DFT results

DFT (r2SCAN) run on NiO₄Te (P2/c) finished: total magnetic moment per atom = 0.00 μ_B/atom
r2SCAN+rVV10 run on IrMnO₄ (Cmmm) finished: ρ_calc = 8.63 g/cc, energy relative to competing phases = 38 meV/atom, cohesive energy = 5.24 eV/atom, total density of states (TDOS) at EF = 0.27 per eV per atom
DFT (r2SCAN) run on AuCaSn (Imm2), (011) surface plane (remark: perhaps lowered by a distortion) finished: γ_surf = 0.74 J m⁻²
DFT (r2SCAN) run on C₂Ta₃ (P3̄m1) finished: average volume per atom = 12.8 Å^3/atom
r2SCAN+rVV10 run on Bi₂Se₆Sn₃ (R3̄m) finished: ρ_calc = 6.76 g/cc, energy relative to competing phases = 22 meV/atom, cohesive energy = 3.32 eV/atom [experiment: Bi2Se6Sn3 (orthorhombic): density = 6.883 g/cm³ (calculated from X-ray cell)]
DFT (r2SCAN) run on GaN₄Ta₃ (Pm3̄m) finished: bandwidth of hyperbolic dispersion = 0.00 eV, CIELAB chroma = 5, lightness in CIE L*a*b* colour space = 96, a* value = -1, color coordinate b* = 5, smallest eigenvalue of the plasma frequency tensor = 8.76 eV
hybrid DFT (HSE06) run on AlInSe₃ (P6₁) finished: calculated energy band gap = 2.63 eV
DFT (r2SCAN) run on Pd₄Ti₃Zn₄ (C2/m) finished: total magnetic moment per atom = 0.00 μ_B/atom
DFT (r2SCAN) run on Mg6SiO8 (Fm-3m) finished: total magnetic moment per atom = 0.00 μ_B/atom
r2SCAN+rVV10 run on Cu2CdGeTeS3 (Cm) finished: ρ_calc = 5.18 g/cc, energy relative to competing phases = 39 meV/atom, cohesive energy = 3.58 eV/atom
r2SCAN+rVV10 run on Zr4Co2In5 (P2/m) finished: bandwidth of hyperbolic dispersion = 0.00 eV, CIELAB chroma = 1, lightness in CIE L*a*b* colour space = 77.6, a* value = 0.00, color coordinate b* = 1, smallest eigenvalue of the plasma frequency tensor = 1.42 eV
DFT (r2SCAN) run on Hf₅N₆Nb (C2/m) finished: enthalpy of formation = -1.78 eV/atom
DFT (r2SCAN) run on CaIn5O8 (F-43m) finished: elastic shear modulus = 42 GPa, Young's modulus = 113 GPa
r2SCAN+U+rVV10 run on Cl₆Mn₂Tl (P3̄1m) finished: largest atomic magnetic moment = 4.42 Bohr magnetons, magnetic polarization J = 0.48 T, magnitude of the spin polarisation P at the Fermi energy = 45 %, energy gain of the FM state over the most stable alternative spin configuration = 31 meV per magnetic atom
AMSET without the carriers' screening of phonons (r2SCAN's bands fitted to HSE06's, with spin-orbit coupling) run on AsCa₂I (R3̄m) finished: POP share of the total electron scattering rate at 600 K (pure crystal) = 98 %, best-to-worst-axis S²σ ratio at 600 K from AMSET, at the electron concentration that maximizes the best-axis S²σ = 1.1, maximum n-type power factor along the best axis at 600 K (AMSET) = 9.4 μW/(cm K²), AMSET n-type conductivity at 600 K for n = 10¹⁹ cm⁻³ = 19 S/cm, electron mobility at n = 10¹⁹ cm⁻³ and 600 K (AMSET) = 12 cm² V⁻¹ s⁻¹
r2SCANh run on ordered AgIn₀.₅Ga₀.₅S₂ (I4̄) finished: calculated smallest direct gap = 1.84 eV, calculated band gap in the presence of spin-orbit coupling = 1.83 eV, ρ_calc = 4.77 g/cc, energy relative to competing phases = 0 meV/atom